Simulation summary

| Compound | Symmetry | Case | Method | DOS within ~0.2 eV of E$_{F}$ [states/eV per atom] |
|---|---|---|---|---|
| C4 Ti3 W1 | R-3m | biaxial ε$_{∥}$ = +2%, (0001) plane | SCAN | 0.258 |